Computed values

Task: estimate the vdW-DF2 result for the Fe-Co-Pt-Pd compound Fe3Co4PtPd4 in Pmm2 ((010) plane strained biaxially by -2.25%).
Answer: net spin moment 1.4 μ_B/atom

Task: estimate the LDA result for a freestanding sheet of TiPS4 (fixed CrPS4 cell).
Answer: net spin moment 0.1 μ_B/atom

Q: What does PBE give for W6Cr6B (tungsten chromium boride) in Fd-3m?
A: The net spin moment is 0.0 μ_B/atom.

Q: What does r2SCAN0 give for Pb2FeTaO6 in Fm-3m (+3% uniaxial strain along [111], other dimensions held) (remark: not the ground state)?
A: The net spin moment is 0.5 μ_B/atom.